Simulation summary

When the reaction Ru(acac)2(CO)2* + H* → Ru(acac)(CO)2* + Hacac* on Al/Ru-terminated RuAl(110) (Hacac: acetylacetone (enol), acac: acetylacetonate) is calculated with harmonic transition-state theory on optB88-vdW//rev-vdW-DF2 (remark: the same calculation in rev-vdW-DF2 missed its lab check on barriers; the saddle is only one stage's, and another may be higher; DFT didn't follow the whole path), the lg(kf/s⁻¹) at 200 °C, site-normalised, unit coverages is -9.9, the lg(kf/s⁻¹) at 300 °C, site-normalised, unit coverages is -5.6, the lg(kf/s⁻¹) at 400 °C, site-normalised, unit coverages is -2.6 and the lg(k_rev/s⁻¹) at 300 °C, site-normalised, unit coverages is -11.1. We ran harmonic transition-state theory on RPBE//rev-vdW-DF2 on the reaction SiH2OC(CF3)(CHC(CF3)(O))* → hfac* + SiH2* on Ir(100) (hfac: hexafluoroacetylacetonate) (remark: the saddle is mainly another motion than the bond's breaking; further bonds break past the saddle) and found that its log10(kf/s⁻¹) at 200 °C is 9.5, its log10(kf/s⁻¹) at 300 °C is 10.1, its log10(kf/s⁻¹) at 400 °C is 10.6 and its lg(k_rev/s⁻¹) at 300 °C, site-normalised, unit coverages is 5.6. When the reaction MoCp2* → Mo(cyclo[CCHCHCHCH])(Cp)* + H* on Si-terminated hexagonal MoSi2(10-11) is calculated with harmonic transition-state theory on RPBE//rev-vdW-DF2 (remark: the surface itself rearranges; a lower path, on which other bonds change too, may exist; a much lower path may exist), the log10(kf/s⁻¹) at 200 °C is 2.1, the log10(kf/s⁻¹) at 300 °C is 4.3 and the log10(kf/s⁻¹) at 400 °C is 5.8. We ran harmonic transition-state theory on RPBE//rev-vdW-DF2 on the reaction Pt(CH3)2(CO)2* → Pt(CH2)(CH3)(CO)2* + H* on Si-terminated PtSi(011) (axes b < a < c) precovered with 3.8 CH3 per nm² (1.58 nm² cell) (remark: may be too fast, as any rise to the separated fragments isn't counted; the reactant is unbound in this method, so this means little) and found that its log10(kf/s⁻¹) at 200 °C is -1.1, its log10(kf/s⁻¹) at 300 °C is 1.3 and its log10(kf/s⁻¹) at 400 °C is 3.0. We ran harmonic transition-state theory on rev-vdW-DF2 on the reaction Co(iPr-amd)2* → Co(CH3CH(CH3)NC(CH2)NCH(CH3)CH3)(iPr-amd)* + H* on Si-terminated CoSi2(111) precovered with 4.0 I per nm² (1.49 nm² cell, iPr-amd: N,N'-diisopropylacetamidinate) (remark: this method missed its lab check on clean surfaces' barriers; may be too fast, as any rise to the separated fragments isn't counted) and found that its log10(kf/s⁻¹) at 200 °C is -4.5, its log10(kf/s⁻¹) at 300 °C is -1.6 and its log10(kf/s⁻¹) at 400 °C is 0.3. We ran harmonic transition-state theory on rev-vdW-DF2 on Al(CH3)Cl* → Al(CH3)* + Cl* on the Al-terminated NiAl(100) surface (remark: this method missed its lab check on barriers) and found that its log10(kf/s⁻¹) at 200 °C is 11.9, its log10(kf/s⁻¹) at 300 °C is 12.1, its log10(kf/s⁻¹) at 400 °C is 12.3 and its lg(k_rev/s⁻¹) at 300 °C, site-normalised, unit coverages is 7.0. When H transfer to the surface, BH2OC(CH3)(CHC(CH3)(O))* → BHOC(CH3)(CHC(CH3)(O))* + H*, on Rh(100) is calculated with harmonic transition-state theory on r²SCAN+rVV10//rev-vdW-DF2 (remark: the same calculation in rev-vdW-DF2 missed its lab check on barriers; a lower, chelated state may have been missed), the log10(kf/s⁻¹) at 200 °C is 11.3, the log10(kf/s⁻¹) at 300 °C is 11.6 and the log10(kf/s⁻¹) at 400 °C is 11.8. We ran harmonic transition-state theory on rev-vdW-DF2 on the reaction MoH2Cp2* + H* → MoH2(Cp)* + CpH* on Mo(321) (remark: this method missed its lab check on barriers; an adsorbate's ring lies on the surface, and has nearly left its metal; only an estimate, as no saddle converged) and found that its lg(kf/s⁻¹) at 200 °C, site-normalised, unit coverages is -5.4, its lg(kf/s⁻¹) at 300 °C, site-normalised, unit coverages is -2.4 and its lg(kf/s⁻¹) at 400 °C, site-normalised, unit coverages is -0.2.